DFT results

Calculations on La₃IrC₄ in No. 12 with r²SCAN yield an interband ε2 (0.5 eV) of 47, an interband ε2 (0.75 eV) of 41, an interband ε2 (1 eV) of 39, an interband ε2 (1.25 eV) of 31, an interband ε2 (1.5 eV) of 19 and an interband ε2 (2 eV) of 9.0.

Calculations on TlAs3O8 in P-3 with r²SCAN yield a r2SCAN gap without the coupling of 2.72 eV.

With r2SCAN+U, we obtain for RbNp₃O₉ in No. 1 an energy of formation of -2.90 eV/atom.

With r²SCAN, we obtain for Sr3Ag2In3 in Cmcm a permittivity at 633 nm (ε1) of -7.9 and a permittivity at 633 nm (ε2) of 14.